Calculated properties

formula; system; functional; remark; result
solution equilibrium [Cr(C2H8NO)(OH)(H2O)4]^3+ <=> [Cr(C2H6NO)(H2O)4]^2+ + H2O + H^+ (water as solvent); ligand, in any protonation state: ethanolamine; ωB97M-V/SMD//B3LYP-D4 with no outer waters and a literature proton hydration energy; "this method missed its lab check; the method's mean absolute error on like measurements is 4.1 log units"; "acidity constant pK_a at 25 °C -4.6; standard Gibbs energy of reaction (ΔrG°) at 25 °C -26.1 kJ/mol"
the aqueous equilibrium [Y(C6H6O7)(H2O)5]⁺ ⇌ [Y(C6H5O7)(H2O)5] + H⁺; ligand, in any protonation state: citrate; PBE0-D3(BJ)/SMD//B3LYP-D4 with no outer waters and a literature proton hydration energy; "the same calculation in ωB97M-V/SMD missed its lab check; the method's mean absolute error on like measurements is 4.1 log units"; acidity constant pK_a at 25 °C 3.3